Simulation summary

Task: estimate the r²SCAN result for SrTiGeO5 (P21/c, no. 14).
Answer: electron polaron mass 3.8 m_e

Q: What does r2SCAN+D3 give for α-Tb (remark: 4f moments left out)?
A: The spin moment of Tb is 0.21 μB.
Experiment gives it an ordered moment of 9.5 μB (hcp, for Tb, neutron diffraction).

Task: estimate the r²SCAN result for ZrTi5 (C2/c).
Answer: mean Bader charge (Zr) -0.40 e

Task: estimate the r2SCAN+rVV10 result for BaAuGeTe3 (P21/m).
Answer: field gradient Vzz (Au) -9.03 ×10²¹ V/m² and field gradient's asymmetry (Au) 0.88

Task: estimate the r²SCAN result for Ir4InB4 (P42/n, no. 86).
Answer: field gradient Vzz (Ir) 16.9 ×10²¹ V/m², field gradient's asymmetry (Ir) 0.83, quadrupole coupling size (Ir) 333 MHz and highest NQR line (Ir) 185 MHz

Q: What does r2SCAN+rVV10 shifted to the HSE06 gap give for C13H10O4S2 (P21/m, no. 11)?
A: The Abbe number is 9.5.

Task: estimate the r2SCAN+rVV10 result for Tl2PuS2Cl2 (Cmcm, no. 63).
Answer: computed least direct gap 0.49 eV

Task: estimate the r²SCAN result for the Mössbauer signal from 193Ir nuclei in Y2IrAu (P4/mmm, no. 123).
Answer: quadrupole splitting (Ir) 0.48 mm/s, field gradient Vzz (Ir) 3.11 ×10²¹ V/m² and field gradient's asymmetry (Ir) 0.00

Task: estimate the r2SCAN+rVV10 with HSE06 band edges result for I23 Bi12GeO20(100) on Fm-3m Rb2PbCl6(100) (remark: this method missed its lab check).
Answer: conduction offset (film less substrate) 1.96 eV

Task: estimate the r2SCAN+rVV10 result for RbMnAuS2 (Cmme, no. 67).
Answer: field gradient's asymmetry (Mn) 0.03

Q: What does r2SCAN with spin–orbit coupling give for CaMn6Ge6 (P6/mmm, no. 191)?
A: The magnetic anisotropy constant is 0.15 MJ/m³, the magnetic anisotropy energy is 0.030 meV per magnetic atom, the magnetic anisotropy field is 0.46 T, the magnetic hardness parameter is 0.52 and the bound on the energy product is 140 kJ/m³.

Task: estimate the r²SCAN result for the Mössbauer signal from 197Au nuclei in La2CoCuAu (Cmcm, no. 63).
Answer: quadrupole splitting (Au) 2.75 mm/s, field gradient Vzz (Au) 24.7 ×10²¹ V/m² and field gradient's asymmetry (Au) 0.54

Q: What does r2SCAN+rVV10 give for the Mössbauer signal from 197Au nuclei in Ba6AuAs2 (C2/m, no. 12)?
A: The quadrupole splitting (Au) is 2.20 mm/s, the field gradient Vzz (Au) is 20.4 ×10²¹ V/m² and the field gradient's asymmetry (Au) is 0.31.

Task: estimate the r2SCAN+U result for RbK2CrF8 (P2/m, no. 10).
Answer: electron effective mass 17.00 electron masses

Q: What does r2SCAN with spin–orbit coupling give for Sc3FePd2 (P4/mmm, no. 123)?
A: The magnetic anisotropy constant is -0.21 MJ/m³ and the magnetic anisotropy energy is -0.13 meV per magnetic atom.

Task: estimate the r2SCAN+rVV10 result for Ca2AuP (R-3m).
Answer: quadrupole coupling size (Au) 67.5 MHz and highest NQR line (Au) 33.7 MHz